First-principles data

| compound | space group | theory | remark | ΔE$_{mix}$ vs. P63mc GaN and P63mc ScN [meV/atom] |
|---|---|---|---|---|
| Sc$_{2}$GaN$_{3}$ | Cmc2$_{1}$ | PET-OMAD-S (machine-learned potential) | doubtful: the cell and its end members may not have kept one structure | 109.3 |